crystal & space group & case & theory & result \\
\hline
hexagonal CoRu$_7$ & P$\bar{6}$m2 & - & r2SCAN+rVV10 & work of adhesion to MgO(001) by r2SCAN+rVV10 0.98 J/m²; wetting ratio with MgO(001) by r2SCAN+rVV10 0.13 \\
tetragonal Ti$_5$Ga$_2$N & I4/mmm & partner: MgO(001) & r2SCAN+rVV10 & work of adhesion to MgO(001) by r2SCAN+rVV10 2.31 J/m² \\